Calculated properties

amorphous In-Ga-Zn oxide (In:Ga:Zn = 1:2:1), O atom (bonded to 2 Ga and 1 Zn; 2.98 Å from the defect) at an O vacancy (charge 0; the missing O was bonded to 2 In and 1 Ga; nearest metals Zn at 1.5 Å, Ga at 1.8 Å, In at 2.2 Å, In at 2.4 Å and In at 3.7 Å) by HSE06 on r2SCAN geometries (remark: such values missed their lab check; a learned potential made the glass) → ¹⁷O quadrupole coupling C_Q (eQV_zz/h) -5.38 MHz
a 6-atom In cluster on hydroxylated monoclinic HfO2(-111), with 2.3 terminal OH and 2.3 bridging OH per nm², unreacted with the surface by rev-vdW-DF2 (remark: the same calculation in r2SCAN+rVV10 missed its lab check; the flat form isn't level) → E_upright/heaped − E_flat -0.48 eV
MoC (space group P6̄m2, no. 187), Ge diffusing by the vacancy mechanism, occupying the C lattice site, associated with a missing C atom by r2SCAN meta-GGA (remark: not checked against measurements; activation energies built on it missed their lab check) → migration barrier within the (001) plane 2.87 eV, upper limit on the migration energy for diffusion in all three dimensions 5.00 eV, peak energy of the highest impurity–vacancy exchange step, measured from the most strongly bound impurity–vacancy pair 2.49 eV
non-crystalline In-Ga oxide of metal composition In:Ga = 1:5, O atom (bonded to 1 In and 2 Ga; 3.08 Å from the defect) at an O vacancy with two H 4.2 and 7.2 Å away (charge +2; as one H on metal and a hydroxyl; the missing O was bonded to 3 Ga; the metals nearest to the vacant site are Ga at 1.9 Å, Ga at 2.2 Å, Ga at 2.3 Å, Ga at 3.0 Å and Ga at 3.0 Å) by LAK on r2SCAN geometries (remark: such values missed their lab check; a learned potential made the glass) → ¹⁷O quadrupole coupling C_Q (eQV_zz/h) 6.37 MHz